Computed values

With r2SCAN meta-GGA, we obtain for tantalum on the zirconium site in trigonal ZrSiC$_2$ (P3m1, #156) (1 out of 9) a cell parameter a of 3.362 Å, a lattice constant c of 5.408 Å, a mean dopant–neighbour distance over the 4 closest atoms of 2.039 Å and a lattice volume change on a per-atom basis of -0.969 %.
With r2SCAN meta-GGA, we obtain for Ta5Ti3C8 (C2/m) a cell parameter a of 6.245 Å, a unit-cell parameter b of 12.50 Å and a lattice constant c of 5.406 Å.
With r2SCAN meta-GGA, we obtain for Sn2Ge2SSe3 (Cm) a cell parameter a of 6.960 Å, a unit-cell parameter b of 4.021 Å, a lattice constant c of 14.61 Å, a calculated density of 5.360 g/cm³, an average nearest-neighbor distance of 2.707 Å and a S–neighbour distance averaged over the 6 closest atoms of 2.893 Å.
With HSE06 hybrid DFT, we obtain for CsHO (Pnma) a cell parameter a of 4.512 Å, a unit-cell parameter b of 4.402 Å and a lattice constant c of 11.71 Å.
Calculations on zinc on the mercury site (next to 4 Te) in tetragonal ordered HgS$_{0.25}$Te$_{0.75}$ (P$\bar{4}$m2, #115) (1 out of 16) with r2SCAN meta-GGA yield a cell parameter a of 4.553 Å, a lattice constant c of 12.61 Å, a mean dopant–neighbour distance over the 4 closest atoms of 2.666 Å and a lattice volume change on a per-atom basis of -1.386 %.
With HSE06 hybrid DFT, we obtain for platinum on the tantalum site in wolframite indium tantalate (P2/c, #13) (1 out of 4) a cell parameter a of 4.805 Å, a unit-cell parameter b of 5.769 Å, a lattice constant c of 5.203 Å, a mean dopant–neighbour distance over the 6 closest atoms of 1.973 Å and a lattice volume change on a per-atom basis of -0.437 %.
Calculations on monoclinic Ti$_3$GeO$_8$ (P2, #3) with r2SCAN meta-GGA yield a cell parameter a of 4.501 Å, a unit-cell parameter b of 5.449 Å and a lattice constant c of 4.866 Å.
With r2SCAN meta-GGA, we obtain for germanium on the phosphorus site (site 3 of 3) in monoclinic In$_3$Al$_2$P$_3$Sb$_2$ (Cm, #8) (1 out of 9) a cell parameter a of 14.16 Å, a unit-cell parameter b of 4.186 Å, a lattice constant c of 10.40 Å, a mean dopant–neighbour distance over the 4 closest atoms of 2.523 Å and a lattice volume change on a per-atom basis of 0.697 %.
Calculations on selenium on the tellurium site (3-fold site) in rhombohedral Sb$_4$Te$_3$ (R$\bar{3}$m, #166) (doped with 3.7% selenium) with r2SCAN meta-GGA yield a cell parameter a of 4.309 Å, a lattice constant c of 43.39 Å, a mean dopant–neighbour distance over the 3 closest atoms of 2.822 Å and a lattice volume change on a per-atom basis of -0.329 %.
With r²SCAN+rVV10, we obtain for chromium on the tungsten site in hexagonal W$_2$N$_3$ (ditungsten trinitride) (P6$_3$/mmc, #194) (1 out of 16) a cell parameter a of 2.880 Å, a lattice constant c of 15.33 Å, a mean dopant–neighbour distance over the 6 closest atoms of 2.065 Å and a lattice volume change on a per-atom basis of -0.930 %.
Calculations on tantalum on the aluminum site in chalcopyrite silver aluminium telluride (1 out of 8) with r2SCAN meta-GGA yield a cell parameter a of 6.377 Å, a lattice constant c of 12.19 Å, a mean dopant–neighbour distance over the 4 closest atoms of 2.713 Å and a lattice volume change on a per-atom basis of 0.793 %.
Calculations on MgNiAu6 (P4/mmm) with r2SCAN meta-GGA yield a cell parameter a of 5.773 Å and a lattice constant c of 3.963 Å.
Calculations on zinc on the iron site in tetragonal MnFeCo$_2$ (P4/mmm, #123) (1 out of 8) with r2SCAN meta-GGA yield a cell parameter a of 4.025 Å, a lattice constant c of 2.843 Å, a mean dopant–neighbour distance over the 8 closest atoms of 2.498 Å and a lattice volume change on a per-atom basis of 0.263 %.
With r2SCAN meta-GGA, we obtain for bismuth on the niobium site (site 2 of 2) in trigonal Nb$_2$TiSiC$_4$ (P3m1, #156) (1 out of 8) a cell parameter a of 3.337 Å, a lattice constant c of 10.95 Å, a mean dopant–neighbour distance over the 4 closest atoms of 2.423 Å and a lattice volume change on a per-atom basis of 2.095 %.
Calculations on cadmium on the indium site (7-fold site) in rhombohedral Pt$_3$In$_4$ (R$\bar{3}$m, #166) (1 out of 16) with r2SCAN meta-GGA yield a cell parameter a of 4.194 Å, a lattice constant c of 28.99 Å, a mean dopant–neighbour distance over the 7 closest atoms of 2.859 Å and a lattice volume change on a per-atom basis of -0.122 %.
With DFT (PBEsol), we obtain for manganese on the iridium site in hexagonal IrCo$_6$ (P$\bar{6}$m2, #187) (doped with 25% manganese) (remark: doubtful) a cell parameter a of 2.522 Å, a lattice constant c of 27.82 Å, a mean dopant–neighbour distance over the 12 closest atoms of 2.458 Å and a lattice volume change on a per-atom basis of -1.809 %.